## amorphous SiO2 with 4.1 OH per nm², tricarbonyl(2,3-dimethylbutadiene)ruthenium adsorbed on a full inhibitor layer of butylphosphonic acid (bound by BuPO3H2 + OH* → PC4H10O3* + H2O; 3.4 per nm²), 1.45 nm² cell, gas at 10 Pa
transition-state theory on optB88-vdW//r²SCAN+rVV10 results
remark: not checked against measurements; one patch of a glass that a learned potential made; the slab has a lower form; with estimated vibrations
log10 of the equilibrium fractional coverage of the molecular (non-dissociated) precursor state at 250 °C, ignoring its reactions: -6.8

## Y-doped wurtzite GaN with Y on 16.7% of cation sites, (0001) film at -3% biaxial strain, one quasi-random Ga40Y8N48 cell, uniform polarization reversal through the layered hexagonal structure
PBEsol results
ferroelectric polarization P$_s$ along c, half of the total reversal 2P_s: 134.8 μC/cm2

## gaseous Cr(acac)3⁺, triplet, cation of: tris(acetylacetonato)chromium
ωB97X-D3(BJ) results
remark: a ground state's spin is unsure
Cr partial atomic charge (Hirshfeld): 0.61 e
least positive Hirshfeld charge on one acetylacetonato ligand: -0.08 e
most positive Hirshfeld charge on one acetylacetonato ligand: 0.53 e
Hirshfeld ρ$_s$(Cr): 2.72
lowest Hirshfeld spin population on one acetylacetonato ligand: -0.90
highest Hirshfeld spin population on one acetylacetonato ligand: 0.10

## a-In-Zn-O (cation ratio In:Zn = 1:2), Zn atom (bonded to 3 O at 1.90 to 1.92 Å), defect-free, quenched sample 2
LAK on r²SCAN geometries results
remark: such values missed their lab check; a learned potential made the glass
⁶⁷Zn NMR quadrupolar coupling parameter C_Q: 54.1 MHz

## amorphous Ga$_2$O$_3$ (a-Ga$_2$O$_3$), Ga atom (bonded to 4 O at 1.78 to 1.95 Å), defect-free, quenched sample 2
LAK on r²SCAN geometries results
remark: such values missed their lab check; a learned potential made the glass
⁷¹Ga C_Q: 24.4 MHz

## single Ru adatom on one layer of pseudomorphic Zn on Cu(111)
transition-state theory on r²SCAN+rVV10 results
remark: not checked against measurements; the adatom is metastable, as it's lower once it enters or rearranges the surface; functionals disagree on its spin; the added element's arrangement is assumed
single-path hopping rate in the most favourable direction at 25 °C: 1.5e+07 s⁻¹
single-path hopping rate in the most favourable direction at 100 °C: 1.7e+08 s⁻¹
single-path hopping rate in the most favourable direction at 250 °C: 2.9e+09 s⁻¹
single-path hopping rate in the most favourable direction at 400 °C: 1.4e+10 s⁻¹

## the gas-phase dissociative ionization e⁻ + Ir(acac)(C2H4) → Ir(acac) + C2H4⁺ + 2 e⁻, acac: acetylacetonato
B2GP-PLYP-D3(BJ)//ωB97X-D3(BJ) results
remark: not checked against measurements
thermochemical onset at 0 K: 12.86 eV

## gas-phase reaction Al(CH2CHCH2)I2 → AlHI2 + CH2CCH2
CCSD(T)//PBE0-D3(BJ) results
remark: the same calculation in ωB97M-V missed its lab check on main-group barriers
enthalpy barrier at 298 K for one step: 188.3 kJ/mol

## reactant complex (RC) for the ligand-exchange reaction MoCl$_4$ + Zn(C$_2$H$_5$)$_2$ → Mo(C$_2$H$_5$)Cl$_3$ + Zn(C$_2$H$_5$)Cl in the gas phase, triplet
ωB97X-D3(BJ) results
relative entropy at 298 K and 1 bar (vs. separated reactants): -172.5 J/(mol K)
Mo···Zn separation in the additional bonding contact between the reactants: 2.76 angstrom
Mayer bond order of the additional Mo–Zn bond between the two reactants: 0.16
Cl···Zn separation in the additional bonding contact between the reactants: 2.71 angstrom
Mayer bond order of the additional Cl–Zn bond between the two reactants: 0.16
Hirshfeld partial charge summed over the first reactant's atoms: -0.07 e

## substitutional P on Al sites at the NiAl(110)/3C-SiC(111) interface (Si-terminated SiC), one solute atom per 1.16 nm², matched at 10:14 surface cells, rotated by 10.9°, SiC strained by 1.4% and -0.6%
PBEsol results
remark: the same calculation in r2SCAN missed its lab check; an idealized interface, with no sites tried inside the SiC
Rice-Wang change in cleavage work per impurity atom (negative when embrittling), impurity left on the NiAl side of the cleaved interface: 0.09 eV

## gaseous WCl5(NEtMe), name: pentachloro(ethylmethylamido)tungsten
r²SCAN-D4//ωB97X-D3(BJ) results
remark: not checked against measurements
ionisation energy (vertical): 9.18 eV
VEA: 3.10 eV
adiabatic electron affinity: 3.35 eV
vertical electron detachment energy of the anion: 3.42 eV

## amorphous InGaZnO_x (In/Ga/Zn molar ratio 1/3/2), Ga atom (bonded to 4 O; 3.52 Å from the defect) at interstitial H (charge -1; as a hydroxyl; nearest metals Zn at 2.5 Å, In at 2.7 Å, Ga at 2.8 Å, In at 2.8 Å and In at 3.0 Å)
HSE06 on r²SCAN geometries results
remark: such values missed their lab check; a learned potential made the glass; metals trap two of the electrons, and in HSE06 such forms are almost never as stable as charge +1; includes a lasting rearrangement of the glass
⁷¹Ga C_Q: -11.7 MHz

## Mo in place of one Al atom in the top plane of the Al-terminated Al3Ti(110) surface
rev-vdW-DF2 results
vertical position of Mo above the clean surface's outermost atoms: -0.08 angstrom
deviation of the molybdenum atom from the regular lattice position: 0.08 angstrom
Mo–Al nearest-neighbour distance: 2.58 angstrom
Mo–Ti nearest-neighbour distance: 2.68 angstrom
Bader charge on Mo: -1.44 e
maximum host-atom displacement: 0.12 angstrom

## an interstitial O2 molecule in amorphous InGaZnO4 of low density (5.53 g/cm³), at a site beside a void where it rests at charge 0 as a triplet O2 molecule, with O bonded to no metal, and O bonded to Zn at 2.38 Å
r2SCAN results
remark: a learned potential made the glass; not checked against measurements, and a related check on crystals missed; one site in one model; in a larger cell the conduction band may take its electrons
E$_c$ − ε(0/−1): 0.28 eV
E$_c$ − ε(−1/−2): 0.03 eV

## ionizing collision of an electron with a free AlBr molecule yielding Al + Br⁺ + 2e
B2GP-PLYP-D3(BJ)//ωB97X-D3(BJ) results
remark: not checked against measurements
thermochemical onset at 0 K: 16.15 eV

## Pt(CH$_2$CHCH$_2$)$_2$(g) + 1/2 Si$_2$H$_6$(g) → PtSi(s) + 2 CH$_3$CHCH$_2$(g) + 1/2 H$_2$(g)
rev-vdW-DF2 results
remark: this method missed its lab check, putting depositions too far uphill
ΔE$_{elec}$ of reaction: -3.49 eV
Gibbs reaction energy at 200 °C, all gases at 1 bar each: -4.13 eV
Gibbs reaction energy at 300 °C, all gases at 1 bar each: -4.28 eV
Gibbs reaction energy at 400 °C, all gases at 1 bar each: -4.44 eV